Task: estimate the LAK ΔSCF on r2SCAN geometries result for an O atom (of a hydroxyl; neighbours Zn at 2.07 Å (which has 5 O), Zn at 2.09 Å (5 O), In at 2.26 Å (7 O); H at 0.988 Å; 0.99 Å from the defect) at interstitial H (charge +1; as a hydroxyl; nearest metals Zn at 2.2 Å, Zn at 2.4 Å, Zn at 2.7 Å, In at 2.7 Å and In at 2.9 Å) in amorphous InGaZnO4 (remark: a learned potential made the glass; without the cell's charged background, about 0.2 eV higher per unit of positive charge).
Answer: core-level O 1s binding-energy shift (relative to its element's mean in the defect-free film) 0.85 eV